DFT results

## titanium diselenide [P63/mmc, No. 194]
TM results
remark: doubtful: it includes the strain energy of another functional's geometry
energy relative to the octahedral (1T) structure: 126.2 meV/atom